DFT results

antiperovskite Mn3PtN (space group Pm-3m)
functional: the RPA on a reaction (on r²SCAN's orbitals)
reaction energy for release of solid Mn (RPA): 0.31 eV per Mn atom

MnIrBe2 (space group Fm-3m)
functional: the RPA on a reaction (on r²SCAN's orbitals)
reaction energy for release of solid Mn (RPA): 0.15 eV per Mn atom